TiV3Ga2C2 (P3m1) by DFT (r2SCAN) → ΔH_f -0.65 eV/atom